DFT results

Si2 W1 (C222, no. 21) (temperature: 600, bands: hse06) was studied in Boltzmann transport with scattering in proportion to the density of states (r²SCAN's bands fitted to HSE06's, with spin-orbit coupling), where its undoped Seebeck coefficient at 600 K (scattering rate proportional to the DOS) equals -33 μV/K.